First-principles data

manganese titanium oxide Mn2TiO7 (space group C222_1, #20) by r²SCAN → E_form -1.89 eV atom⁻¹
Sr2TiSiO6 (space group P-1, #2) by r²SCAN → E_form -3.28 eV atom⁻¹
copper indium telluride Cu5InTe4 (space group Cm, #8) by r²SCAN+rVV10 → E_form -0.12 eV atom⁻¹
scandium tungsten phosphide ScWP2 (space group P2_1/c, #14) by r²SCAN+rVV10 → E_form -0.98 eV atom⁻¹
LiAgBeSiS4 (space group I-4) by r²SCANh → E_form -0.97 eV atom⁻¹
Li5Fe3(PO4)4 (space group P2_1/c, #14) by r²SCAN+U → E_form -2.39 eV atom⁻¹
silver cadmium tin telluride Ag2CdSnTe4 (space group I-42m, #121) by r²SCAN+rVV10 → E_form -0.22 eV atom⁻¹
zirconium aluminum antimonide Zr2AlSb2 (space group P1, #1) by r²SCAN+rVV10 → E_form -0.68 eV atom⁻¹
magnesium scandium aluminum nitride Mg3ScAlN4 (space group Pna2_1, #33) by r²SCAN → E_form -1.29 eV atom⁻¹
yttrium scandium vanadium germanide YScV2Ge2 (space group P4/nmm, #129) by r²SCAN → E_form -0.69 eV atom⁻¹
WO(BO3) (space group Cmm2, #35) by r²SCAN+U → E_form -2.25 eV atom⁻¹
gallium vanadium oxide GaV2O4 (space group I4_1md, #109) by r²SCAN+U → E_form -2.37 eV atom⁻¹
hafnium titanium nitride Hf2TiN (space group Immm, #71) by r²SCAN → E_form -1.02 eV atom⁻¹
PBrCl4 (space group P4/nmm, #129) by r²SCAN+rVV10 → E_form -0.72 eV atom⁻¹
RhRu2O6 (space group P21/c) by r²SCAN → E_form -1.13 eV atom⁻¹
vanadium manganese carbide VMnC (space group P2_12_12, #18) by r²SCAN → E_form -0.29 eV atom⁻¹
LaCuO3 (space group Pm-3m) by r²SCAN+U → E_form -2.25 eV atom⁻¹
silver antimony telluride (space group R-3m, #166) by r²SCAN+rVV10 → E_form -0.10 eV atom⁻¹ [measured: AgSbTe2 (Fm-3m): formation enthalpy = -44.5 kJ/mol (298 K, EMF)]
HfMo2O5 (space group C2/c) by r²SCAN → E_form -2.56 eV atom⁻¹
intermetallic LaMoGa (space group Pmmn, #59) by r²SCAN → E_form -0.43 eV atom⁻¹
Ag3InGeO5 (space group P-1) by r²SCAN → E_form -1.05 eV atom⁻¹
cesium silver erbium bromide Cs2AgErBr6 (space group Fm-3m, #225) by r²SCAN → E_form -1.83 eV atom⁻¹
hafnium tin oxide HfSn2O6 (space group Pbcn, #60) by r²SCAN+rVV10 → E_form -2.56 eV atom⁻¹
nickel rhodium oxide Ni2Rh2O5 (space group P1, #1) by r²SCAN+U → E_form -1.05 eV atom⁻¹
manganese disilicide (space group Fddd, #70) by r²SCAN+rVV10 → E_form -0.15 eV atom⁻¹
ScNi2Al (space group Pnma) by r²SCAN → E_form -0.50 eV atom⁻¹
manganese gallium silicide MnGaSi (space group I4mm, #107) by r²SCAN → E_form -0.07 eV atom⁻¹
SbTe3 (space group Im-3m), no spin by r²SCAN+rVV10 → E_form 0.04 eV atom⁻¹
gallium titanium nitride GaTiN2 (space group P3m1, #156) by r²SCAN → E_form -1.24 eV atom⁻¹
cobalt palladium silicide CoPd5Si3 (space group Amm2, #38) by GGA-PBEsol → E_form -0.69 eV atom⁻¹
Fe2PdS4 (space group I4/m) by r²SCAN+rVV10 → E_form -0.40 eV atom⁻¹
intermetallic TiMo2In (space group I4/mmm, #139) by r²SCAN → E_form -0.13 eV atom⁻¹